{"formula": "amorphous indium gallium oxide with an atomic In:Ga ratio of 1:1", "case": "O atom (bonded to 3 Ga at 1.85 to 1.95 Å), defect-free quenched configuration #5", "xc": "HSE06 on r²SCAN geometries", "remark": "such values missed their lab check; a learned potential made the glass", "quadrupole coupling C_Q of ¹⁷O [MHz]": 5.47}
{"formula": "A-La2O3", "case": "Co on the La site, charge +3, spin 5/2, about Cs symmetry, nucleus: Co with 4 O at 1.79 to 1.83 Å, part of the defect and with the most spin", "xc": "DD-PBE0 on HSE06 geometries", "remark": "transition-metal guests' couplings missed their lab check; a lower, rearranged state exists; the orbital term is left out, and may be large", "isotropic ⁵⁹Co hyperfine coupling a [MHz]": -147, "axial ⁵⁹Co hyperfine coupling b (A∥ = a + 2b) [MHz]": -1.93}
{"formula": "the aqueous conversion of [Bi(NH2OH)2(H2O)6]³⁺ (dodecahedral, singlet, ligand bound by 2 O on N, protonated at amine N ×2) to [Bi(NH2OH)2(H2O)5]³⁺ (capped trigonal prismatic, singlet, ligand bound by 2 O on N, protonated at amine N ×2)", "case": "balanced by liquid water; ligand, in any protonation state: hydroxylamine", "xc": "ωB97M-V/SMD//B3LYP-D4 with 12 explicit outer waters and a learned potential's vibrations", "remark": "not checked against measurements; unsure by about 10 kJ/mol", "standard Gibbs energy change at 25 °C [kJ/mol]": 24.0}
{"formula": "amorphous indium zinc oxide with an atomic In:Zn ratio of 1:2", "case": "Zn atom (bonded to 4 O at 1.90 to 2.25 Å), defect-free quenched configuration #7", "xc": "r2SCAN", "remark": "such values missed their lab check; a learned potential made the glass", "quadrupole coupling C_Q of ⁶⁷Zn [MHz]": 39.0, "field-gradient asymmetry η": 0.32}
{"formula": "Al2O3 on the cation-terminated (001) face of In0.5Ga0.5As", "case": "O atom (bonded to 3 Al at 1.79 to 1.89 Å; 2.8 Å from the defect's centre; 2.6 Å into the amorphous Al2O3 from the interface) at an O vacancy (charge 0; 0.8 Å into the amorphous Al2O3 from the interface) in a stack", "xc": "HSE06 ΔSCF", "remark": "atoms' shifts narrowly missed their lab check; one small model of the interface; the alloy is an ordered stand-in; atoms move off their sites", "core-level O 1s binding-energy shift (relative to the same atom without the defect) [eV]": 0.10}
{"formula": "Si3N4/GaN system (polar GaN orientations)", "case": "N atom (bonded to 4 Ga at 1.86 to 2.01 Å; 3.2 Å from the defect's centre; 6.0 Å into the GaN from the interface at the N face (000-1) of GaN) at an N vacancy (charge +3; 6.0 Å into the GaN from the interface at the N face (000-1) of GaN) in a stack", "xc": "HSE06 ΔSCF", "remark": "atoms' shifts narrowly missed their lab check; one small model of the interface", "core-level N 1s binding-energy shift (relative to the mean line inside the GaN without the defect) [eV]": 1.34}
{"formula": "a-InGaZnO (In:Ga:Zn = 1:1:4)", "case": "O atom (bonded to 1 In, 1 Ga and 1 Zn; 2.76 Å from the defect) at interstitial H (charge +1; as a hydroxyl; nearest metals Zn at 2.4 Å, Ga at 2.4 Å, Zn at 2.6 Å, In at 2.7 Å and Ga at 3.3 Å)", "xc": "LAK on r²SCAN geometries", "remark": "such values missed their lab check; a learned potential made the glass; includes a lasting rearrangement of the glass", "quadrupole coupling C_Q of ¹⁷O [MHz]": 5.15}
{"formula": "gas-phase ligand exchange NiCl2 + Si(CH3)3(N(CH3)2) → Ni(N(CH3)2)Cl + SiCl(CH3)3", "xc": "ωB97X-D3(BJ)", "Ni-Cl distance (reacting bond in the first reactant) [Å]": 2.07, "Ni-Cl Mayer bond order (reacting bond in the first reactant)": 1.15, "Hirshfeld charge on the Ni in the first reactant [e]": 0.41, "Si-N distance (reacting bond in the second reactant) [Å]": 1.74, "Si-N Mayer bond order (reacting bond in the second reactant)": 1.07, "Hirshfeld charge on the Si in the second reactant [e]": 0.41}
{"formula": "clean Ge(111)-2×2 adatom surface", "case": "neutral In atom on Ge's site, 1.66 nm² surface cell", "xc": "RPBE//r²SCAN+rVV10", "remark": "r2SCAN+rVV10 missed its lab check; may include the trapping of the dopant's carrier", "segregation energy from the sixth atomic layer to an adatom's place (negative if favourable) [eV]": -1.01, "segregation energy from the sixth atomic layer to the top atomic layer (a site that bears an adatom) (negative if favourable) [eV]": -0.46, "segregation energy from the sixth atomic layer to the top atomic layer (a threefold site) (negative if favourable) [eV]": 0.29, "segregation energy from the sixth atomic layer to the second atomic layer (negative if favourable) [eV]": 0.05, "segregation energy from the sixth atomic layer to the third atomic layer (negative if favourable) [eV]": -0.15}
{"formula": "Langmuir–Hinshelwood step MoO2I2* + B* → MoO2I* + BI* on the (110) surface of Mo precovered with 23.2 B per nm²", "case": "surface cell area 1.12 nm²", "xc": "harmonic transition-state theory on r²SCAN+rVV10//rev-vdW-DF2", "remark": "the same calculation in rev-vdW-DF2 missed its lab check on clean surfaces' barriers; the path may rise further; only an estimate, as no saddle converged; may be too fast, as any rise to the separated fragments isn't counted", "log10 of the forward rate constant in s⁻¹ (200 °C, per site at unit coverages)": 5.0, "log10 of the forward rate constant in s⁻¹ (300 °C, per site at unit coverages)": 6.3, "log10 of the forward rate constant in s⁻¹ (400 °C, per site at unit coverages)": 7.2}
{"formula": "gaseous PhNMe2", "case": "name: N,N-dimethylaniline", "xc": "binary-encounter-Bethe (BEB) theory on G0W0 levels//ωB97X-D3(BJ)", "remark": "not checked against measurements", "electron-impact ionization rate coefficient (Maxwellian electrons, kT = 2 eV) [m³/s]": 1.1e-15, "electron-impact ionization rate coefficient (Maxwellian electrons, kT = 3 eV) [m³/s]": 6.5e-15, "electron-impact ionization rate coefficient (Maxwellian electrons, kT = 5 eV) [m³/s]": 3.5e-14, "electron-impact ionization rate coefficient (Maxwellian electrons, kT = 10 eV) [m³/s]": 1.7e-13}
{"formula": "breaking of the Si-N bond of the SiN_x model cluster Si(NHSiH3)(OH)2-NHSiH3 by the HF/H3O⁺ pair in water", "case": "1 M pre-complexed etchant, +3 explicit H2O, associative route", "xc": "r²SCAN-D4/SMD//B3LYP-D4", "remark": "this method missed its lab check", "Gibbs energy of the second intermediate relative to the separated reactants (adduct, 25 °C) [kJ/mol]": -19.6, "Gibbs energy of the second transition state relative to the separated reactants (H transfer, 25 °C) [kJ/mol]": -15.7, "Gibbs energy of the third intermediate relative to the separated reactants (adduct, 25 °C) [kJ/mol]": -42.0}